First-principles data

transition-state theory on rev-vdW-DF2//r2SCAN+rVV10 gives the reaction O-H* + Ru(chd)(CO)3 → O-Ru(CO)3(chd·H)* (Ru(chd)(CO)3 = tricarbonyl(1,3-cyclohexadiene)ruthenium) at a full inhibitor layer of bis(dimethylamino)dimethylsilane (bound by SiMe2(NMe2)2 + H* → SiC4H12N* + C2H7N; 0.7 per nm²) on methylated amorphous SiO₂ with 2.8 Si-CH₃/nm² and 1.4 OH/nm² (model of SiOCH) (at a gas pressure of 10 Pa, in a 1.45 nm² simulation cell) (remark: not checked against measurements; from a constrained structure, not a true saddle; one patch of a glass that a learned potential made; the slab may have a lower form; with estimated vibrations) a log10 of the rate constant from the adsorbed state in s⁻¹ at 250 °C of -20.1.